DFT results

With HSE06, we obtain for Ca+Nb co-substituted ZrO2 with the tetragonal P42/nmc structure (cation-site fractions: 3.12% Ca, 6.25% Nb) (stress-free, Zr29Nb2CaO64 SQS supercell, one configuration) (remark: not checked against measurements) a shortest pseudocubic lattice parameter of 5.073 Å, an intermediate axis length of the pseudocubic unit cell of 5.085 Å and a pseudocubic long-axis length of 5.202 Å.

With PBEsol, we obtain for CoSi2 (space group No. 225) (fluorite-type structure, under a constant hydrostatic pressure of 8 GPa, in shear on (001) along [110], other stresses relaxed, stress and strain counted from the hydrostatic state) (remark: past the first instability in r2SCAN) a true shear stress at a shear strain of 14% of 11.4 GPa, a true shear stress at a shear strain of 15.8% of 11.7 GPa, a true shear stress at a shear strain of 16.6% of 12.0 GPa, a true shear stress at a shear strain of 17.5% of 12.7 GPa, a true shear stress at a shear strain of 21% of 16.7 GPa and a true shear stress at a shear strain of 24.5% of 20.7 GPa.

Calculations on B on Si's site in TiSi2 (space group Cmcm) (the 4c Si site whose nearest neighbor is Si at 2.51 Å) with RPBE + defect scattering theory (remark: not checked against measurements; may not be converged with the cell's size) yield an isotropic average of the dilute-limit defect resistivity per at.% of 2.66 μΩ cm per at.%.

Calculations on wurtzite AlN with Zn on 4.17% of the cation sites and Ti on 4.17% of the cation sites (stress-free, one quasi-random Al44Zn2Ti2N48 cell) with r2SCAN yield a static k value perpendicular to the c-axis at fixed strain of 8.23 and an ε33^S (static) of 9.94.

With TASK, we obtain for V_O defect in the interface region of a-HfO2 on a-InGaZnO4 (mixed Ga/Hf/Zn coordination (1/2/1), 0.8 Å inside a-HfO2 from interface 1) (remark: one site in one model; a nearby site is lower; a lower state of another sort isn't counted; includes a wider rearrangement of the stack; not converged with the cell's size; a lower structure may be missing; the same calculation in HSE06 missed its lab check) a U_eff = E(q+1) + E(q−1) − 2E(q) at q = +1 of -1.85 eV.

Calculations on the reaction O-H* + Mo(MeCp)(CO)2(NO) → O-Mo(CO)2(NO)* + MeCpH (Mo(MeCp)(CO)2(NO) = dicarbonyl(methylcyclopentadienyl)(nitrosyl)molybdenum) at a full inhibitor layer of aniline (bound by aniline + OH* → C6H6N* + H2O; 4.5 per nm²), less one molecule per cell, on amorphous Al2O3 with 7.2 OH per nm² (1.11 nm² cell) with optB88-vdW//r2SCAN+rVV10 (remark: not checked against measurements; from a constrained structure, not a true saddle; one patch of a glass that a learned potential made; the slab has a lower form) yield an apparent barrier (transition state vs. separated reactants) of 4.15 eV, an activation barrier from the adsorbed state of 4.98 eV and a shift of the transition-state energy by the inhibitor, inhibited less uninhibited surface, each at its best site of 4.16 eV.

Calculations on the isolated neutral O–Zn diatomic system (lowest electronic state found, relative to the separated-atom limit) with scalar-relativistic PBE0 (remark: not checked against measurements) yield an interaction energy ΔE_int at 1.5 Å of -0.539 eV and an interaction energy ΔE_int at 1.6 Å of -1.116 eV.

Calculations on on Rh(111), the step Rh(cyclo-CCHCHCHCH)(CH2CHCHCH2)(a) → Rh(CH2CHCHCH2)(a) + cyclo-CCHCHCHCH(a) with r2SCAN+rVV10//rev-vdW-DF2 (remark: this method puts whole depositions too far uphill; the slab's lower magnetic state isn't used) yield an energy of reaction with all species adsorbed separately of 1.00 eV.